| Crystal | Space group | Theory | Result |
|---|---|---|---|
| Cs2CuBr4 | Pnma | r2SCAN+U+rVV10 | average volume of cesium atoms by Bader partitioning 38.9 Å^3; average volume of copper atoms by Bader partitioning 14.1 Å^3; average volume of bromine atoms by Bader partitioning 40.2 Å^3 |
| Na2MnGeO4 | Pc | r2SCAN+U | average volume of sodium atoms by Bader partitioning 8.9 Å^3; average volume of manganese atoms by Bader partitioning 13.0 Å^3; average volume of germanium atoms by Bader partitioning 8.2 Å^3; average volume of oxygen atoms by Bader partitioning 18.0 Å^3 |